Computed values

α-Ga$_{2}$O$_{3}$ (R-3c) doped with Nb on 6.25% of the Ga sites (2.6×10²¹ cm⁻³), periodic charge-neutral doping, pristine r2SCAN lattice constants, SOC not included by DFT-r2SCAN (remark: not checked against measurements; dopant states pin the Fermi level, so the carrier count is an estimate) => mean position of the second-lowest minority-spin-channel Nb-d state in the conduction band with respect to the valence-band top 6.33 eV, bottom of the second-lowest minority-spin Nb d level in the conduction band above the valence band edge 6.11 eV, top of the second-lowest minority-spin Nb d level in the conduction band above the valence band edge 6.69 eV, filling fraction of the second-lowest Nb d level in the conduction band for the minority spin 0.0 %, Nb-projected weight of the second-lowest minority-spin Nb d level in the conduction band 64 %